First-principles data

orthorhombic Ti2Mo2CN (space group No. 44) by PET-OMat-S (machine-learned potential) -> average volume per atom 12.7 Å³ per atom
Pb2SSe, 2D form, isotropic in-plane strain of +1% by vdW-DF-cx -> average electron effective mass 0.15 mₑ
Al3GaN2As2 (space group Fmm2) by DFT-PBE -> distance from gallium to the furthest atom in its first coordination sphere 2.394 Å
WSTe, 2D form, isotropic in-plane strain of +1% by PET-MAD-S 1.6+D3(BJ) (machine-learned potential) -> E_strained − E_unstrained 2.937 meV atom⁻¹, average in-plane stress σ_2D (+ tensile, − compressive) 1.407 N/m
rhombohedral YAlS3 (yttrium aluminum sulfide) (space group No. 167) by DFT-PBEsol -> lowest q = 0 optical phonon frequency ν_opt (minus sign if imaginary) -110.4 1/cm, average ε_∞ 8.257, directionally averaged long-wavelength refractive index 2.874
hexagonal thallium monoiodide (space group No. 194) by PET-OMAD-S (machine-learned potential) (remark: doubtful: it includes the strain energy of another functional's geometry) -> ΔE relative to Cmcm 65.29 meV atom⁻¹
trigonal Sn3Ge5 (tin germanide) (space group No. 156), at a pressure of 2 GPa by DFT-PBE -> average volume per atom 27.4 Å³ per atom
monoclinic Ge3Si (space group No. 12), uniaxial strain ∥ [001]: +3% by MACE-MPA-0 (machine-learned potential) -> lowest q = 0 optical phonon frequency ν_opt (minus sign if imaginary) 74.61 1/cm
orthorhombic intermetallic VFe6Co5 (space group No. 65) by DFT-PBE (remark: doubtful) -> lattice constant a 5.686 Å, lattice parameter b 17.07 Å, lattice constant c 2.891 Å, theoretical density 8.057 g/cc, ⟨d_NN⟩ 2.472 Å, distance from cobalt to the closest atom in its first coordination shell 2.467 Å
orthorhombic zirconium orthogermanate (space group No. 65) by HSE03 -> calculated E_gap 2.82 eV
tetragonal GST-124 (space group No. 119), at a pressure of 2 GPa by DFT-PBEsol -> average volume per atom 29.5 Å³ per atom
monoclinic intermetallic PtNi4 (space group No. 12), spin-polarized, FM by DFT-PBE -> magnetic moment per atom 0.59 μB/atom
orthorhombic W2Al2BC (space group No. 38) by DFT-PBE -> N(E) within ~0.2 eV of E_F 0.335 states/eV per atom
orthorhombic P2TeO8 (space group No. 58), +4.5% equibiaxial strain in (001) by DFT-PBE -> lattice constant a 7.357 Å, lattice parameter b 8.106 Å, lattice constant c 5.118 Å, theoretical density 3.455 g/cc, ⟨d_NN⟩ 1.589 Å, distance from oxygen to the closest atom in its first coordination shell 1.459 Å
orthorhombic Sr2WCrO6 (strontium tungsten chromium oxide) (space group No. 69) by PBE+U -> lattice constant a 7.869 Å, lattice parameter b 8.042 Å, lattice constant c 8.091 Å
LaTiBiO6 (space group P312) by DFT-HSE06 -> calculated E_gap 2.99 eV